formula; space group; functional; remark; result
TaMo2Ga; P4/mmm, no. 123; DFT-HSE06; without LO-TO splitting; highest zone-center phonon frequency 242 cm⁻¹
Sr3SbBr3; Pm-3m, no. 221; TASK; -; hole mass (harmonic mean over directions) 0.454 m_e